Simulation summary

When VTaO5 (010) [#11] (film thickness 7.4 Å) is calculated with PET-OMat-S (machine-learned potential), the surface energy σ is 0.52 J/m^2. When NiAs-type chromium monoantimonide (10-10) (film thickness 3.4 Å) is calculated with PBE (remark: doubtful: it includes the strain energy of another functional's geometry), the surface energy σ is 0.92 J/m^2.